DFT results

Crystal, Symmetry, Functional, Mean free path of electrons at 300 K in r2SCAN [nm]
ZnIn6SbO12, R-3, "phonons alone in r2SCAN, at 300 K", 18.5
ScHfN2, P4/mmm, "phonons alone in r2SCAN, at 300 K", 11.1